Calculated properties

Compound; Symmetry; Case; Method; Remark; Result; observed
NiMgTe4; P21/c, monoclinic; -; DFT-PBE; -; density of states within about 0.4 eV of the Fermi energy 0.509 states/eV per atom; -
manganese monotelluride (MnTe); Cmcm, orthorhombic; uniaxial [010] strain of -1.2%; rev-vdW-DF2; -; "density of states within about 0.4 eV of the Fermi energy 0.756 states/eV per atom; maximum spin magnetic moment on a single atom 3.455 μB"; unstrained MnTe (NiAs type, P63/mmc): ordered moment 5 μB (for Mn)
NiRu3Si8; Pm-3m; -; DFT-PBEsol; -; density of states within about 0.4 eV of the Fermi energy 0.472 states/eV per atom; -
Ti3HfSi4; P21/m, monoclinic; uniaxial [100] strain of -2.25%; LAK; -; density of states within about 0.4 eV of the Fermi energy 0.332 states/eV per atom; -
Si7C4Ge3; R3m, rhombohedral; -; SCAN; -; density of states within about 0.4 eV of the Fermi energy 0.240 states/eV per atom; -
V3MoSe6Te2; Pm; -; rev-vdW-DF2; -; "density of states within about 0.4 eV of the Fermi energy 0.569 states/eV per atom; DOS spin polarization near E_F -13.63 %; maximum spin magnetic moment on a single atom 0.832 μB"; -
MoW3Te8; Pm, monoclinic; at a pressure of 2 GPa; DFT-PBEsol; -; density of states within about 0.4 eV of the Fermi energy 0.315 states/eV per atom; -
Al8NbTa2Ti; Imm2, orthorhombic; -; DFT-PBEsol; -; density of states within about 0.4 eV of the Fermi energy 0.459 states/eV per atom; -
MnHg5Se2Te4; Cm, monoclinic; -; DFT (LDA); -; "density of states within about 0.4 eV of the Fermi energy 0.082 states/eV per atom; DOS spin polarization near E_F 15.73 %; maximum spin magnetic moment on a single atom 4.013 μB"; -
AlMn7Sc4; P-3m1, trigonal; uniaxial [11-20] strain of -3%; DFT (r2SCAN); -; "density of states within about 0.4 eV of the Fermi energy 1.007 states/eV per atom; energy relative to the unstrained structure 6.111 meV/atom; σ (uniaxial, tension positive) -4.533 GPa"; -
Pb3Co6TiSi3; P3m1, trigonal; -; DFT-PBE; -; density of states within about 0.4 eV of the Fermi energy 0.985 states/eV per atom; -
Ta2RuFePb4O12; I4/mmm, tetragonal; uniaxial [100] strain of -3%; DFT-PBEsol; -; "density of states within about 0.4 eV of the Fermi energy 0.181 states/eV per atom; DOS spin polarization near E_F -58.30 %; maximum spin magnetic moment on a single atom 3.471 μB; energy relative to the unstrained structure 7.216 meV/atom; σ (uniaxial, tension positive) -6.106 GPa"; -
NbTi3O8; Pmm2; +1.5% biaxial strain in the (100) plane; LAK; -; density of states within about 0.4 eV of the Fermi energy 0.500 states/eV per atom; -
cobalt pentlandite (Co9S8); -; -; DFT (LDA); -; density of states within about 0.4 eV of the Fermi energy 0.412 states/eV per atom; -
FePdLaGe2; F222, orthorhombic; (001) in-plane biaxial strain of -0.8%; DFT-PBE; -; "density of states within about 0.4 eV of the Fermi energy 0.750 states/eV per atom; maximum spin magnetic moment on a single atom 2.141 μB"; -
Ta8N5; P4/mmm, tetragonal; -; DFT-PBEsol; -; density of states within about 0.4 eV of the Fermi energy 0.525 states/eV per atom; -
Ti2ZrHfGe4Si4; C222, orthorhombic; -; optB88-vdW; -; density of states within about 0.4 eV of the Fermi energy 0.366 states/eV per atom; -
Mo2WTaS8; Imm2, orthorhombic; -; GFN1-xTB (tight binding); -; density of states within about 0.4 eV of the Fermi energy 0.285 states/eV per atom; -
TaTi2CrC4; Cmmm, orthorhombic; -; DFT-PBE; -; "density of states within about 0.4 eV of the Fermi energy 0.310 states/eV per atom; maximum spin magnetic moment on a single atom 1.517 μB"; -
TiMoCo4; P-6m2; +3.6% shear strain between [0001] and [1-100]; DFT-PBE; -; "density of states within about 0.4 eV of the Fermi energy 1.534 states/eV per atom; DOS spin polarization near E_F -6.40 %; maximum spin magnetic moment on a single atom 1.002 μB; energy relative to the unstrained structure 3.471 meV/atom; shear stress 2.514 GPa"; -
In2Ag9Au; Cmmm, orthorhombic; uniaxial strain ∥ [100]: +1.6%, transverse dimensions constant; DFT-PBE; -; density of states within about 0.4 eV of the Fermi energy 0.295 states/eV per atom; -
NbZrHf2O8; Pmm2, orthorhombic; (001)-plane biaxial strain: +2%, cell clamped out of plane; revPBE; doubtful: the average over energy may be far from the value at the Fermi level itself, and can even change the other way; density of states within about 0.4 eV of the Fermi energy 0.250 states/eV per atom; -
BaPtP; P213; on the lattice of BaPtAs; DFT-PBE; -; density of states within about 0.4 eV of the Fermi energy 0.424 states/eV per atom; -
MoRu11; Pmm2, orthorhombic; -; DFT-PBE; -; density of states within about 0.4 eV of the Fermi energy 0.864 states/eV per atom; -